With G0W0@ωB97X-D3(BJ)//ωB97X-D3(BJ), we obtain for gaseous Sn(tBu)(NMe2)3 (name: (tert-butyl)tris(dimethylamido)tin) (remark: not checked against measurements) a vertical ionization energy from occupied level 20 (counted from the HOMO, degenerate levels as one) of 25.3 eV and a vertical ionization energy from occupied level 21 (counted from the HOMO, degenerate levels as one) of 27.0 eV.

Calculations on gaseous SnMe3(NiPr2) (name: (diisopropylamido)trimethyltin) with G0W0@ωB97X-D3(BJ)//ωB97X-D3(BJ) (remark: not checked against measurements) yield a vertical ionization energy from occupied level 20 (counted from the HOMO, degenerate levels as one) of 24.7 eV and a vertical ionization energy from occupied level 21 (counted from the HOMO, degenerate levels as one) of 27.0 eV.